Calculated properties

ordered Ga$_{0.25}$Al$_{0.75}$P$_{0.5}$Sb$_{0.5}$ (P$\bar{4}$m2) by PBEsol → energy of formation -0.29 eV/atom
ordered Cs$_{0.5}$Rb$_{1.5}$Se (P$\bar{4}$m2) by HSE06 → energy of formation -1.16 eV/atom
ordered GaP$_{0.4}$As$_{0.4}$Sb$_{0.2}$ (Imm2) by PBEsol → energy of formation -0.27 eV/atom
InZrTe (P4/nmm) by MACE-MPA-0 (machine-learned potential) (remark: doubtful: it relaxed to a cell whose proportions differ from the given one's by over 8%) → energy of formation -0.32 eV/atom
La2Au3Zn (Pmm2) by r2SCAN → energy of formation -0.83 eV/atom
Fe4AlGe3 (Im-3m) by r2SCAN → energy of formation 0.13 eV/atom
ordered KNa$_{0.5}$Li$_{0.5}$S (P$\bar{4}$m2) by LDA → energy of formation -1.26 eV/atom
SrRuSi3 (I4mm) by AM05 → energy of formation -0.48 eV/atom